{"formula": "Cd4HgS2Te2Se", "sg": "Cm", "xc": "DFT-PBEsol", "mixing energy relative to Cd4HgS2Se3 and Cd4HgS2Te3 in the Cm structure [meV atom⁻¹]": -0.246}